| compound | system | functional | remark | isotropic part of the ⁷⁵As hyperfine interaction [MHz] | axial hyperfine interaction parameter b for ⁷⁵As (where A∥ = a + 2b) [MHz] |
|---|---|---|---|---|---|
| GaAs (gallium(III) arsenide) | (Ga$_{\mathrm{As}}$ + N$_{\mathrm{As}}$) complex, charge 0, spin 1, about Cs symmetry, nucleus: As with 4 Ga at 2.44 to 2.56 Å, 3.81 Å from the atom with the most spin, mean of 2 alike | PBEsol on HSE06 geometries | the ground state is unsure; the isotropic part lacks core polarization; in a test radical the isotropic part was over 25% off the all-electron value | 24.3 | 6.33 |